HCO adsorbed on Ru(0001) precovered with hexafluoroacetylacetonate at 1.3 per nm², 1.59 nm² cell, hfac: hexafluoroacetylacetonate by optB88-vdW//rev-vdW-DF2 (remark: the same calculation in rev-vdW-DF2 missed its lab check on clean surfaces; an adsorbed state may be short-lived; the clean surface's cell may differ in width) -> adsorption energy relative to that on the clean surface (positive = destabilized) -0.07 eV